| Formula | Symmetry | System | Theory | Remark | Largest spin moment on one atom [μB] |
|---|---|---|---|---|---|
| Bi₂RuAlO₆ | Fm3̄m | pressurized to 4 GPa | PBE | doubtful | 0.309 |
| CdCoF₄ | Cmmm | magnetic moments reversed on every other (110) plane | HSE03 | doubtful: the run may have ended in a false, metastable or unconverged electronic or spin state | 2.783 |